Simulation summary

Si-I, carbon in an interstitial position next to carbon in an interstitial position, charge -1, spin 1/2, about Cs symmetry, nucleus: Si with 1 C at 1.79 Å and 3 Si at 2.33 to 2.38 Å, 1.79 Å from the atom with the most spin | HSE06 (remark: the isotropic part lacks core polarization) | ²⁹Si a_iso 32.4 MHz | silicon-29 dipolar hyperfine coupling constant (A∥ − A_iso)/2 0.75 MHz
4H-SiC, silicon monovacancy next to a fluorine substitutional on carbon, 4H polytype, charge +2, spin 3/2, on the hexagonal site of Si and the quasi-cubic site of C, about Cs symmetry, nucleus: Si with 4 C at 1.85 to 1.90 Å, 1.85 Å from the atom with the most spin, mean of 2 alike, the higher in isotropic coupling's size of 2 such | r2SCAN on HSE06 geometries (remark: a state with opposed spins is lower; not HSE06's ground state; the isotropic part lacks core polarization) | ²⁹Si a_iso 11.3 MHz | silicon-29 dipolar hyperfine coupling constant (A∥ − A_iso)/2 -0.08 MHz